{"compound": "near-interface V_O, amorphous Al2O3 on 1L MoS2", "system": "depth 3.8 Å in a-Al2O3 from interface 2, 3-fold Al-coordinated site, EF = EV(1L-MoS2), O2 molecule as reference", "method": "HISS", "remark": "one site in one model; a nearby site is lower; a lower state of another sort isn't counted; not converged with the cell's size; a lower structure may be missing; not checked against measurements", "ΔEf, charge state +2 [eV]": 1.81}